DFT results

Calculations on CrCoF6 (P-1) with r2SCAN+U yield an energy of formation of -2.59 eV per atom.
With HSE06, we obtain for samarium aluminate (Pnma) a density of 7.18 g/cm³ and an energy above competing phases of -21 meV/atom. As measured, it has a density of 7.18 g/cm³ (perovskite).
With r2SCAN+U, we obtain for V2CaCl6 (P-31m) a density of 2.78 g/cm³.
Calculations on Be3NiNb2 (P6_3/mmc) with r2SCAN yield a net moment of 0.22 μB per atom.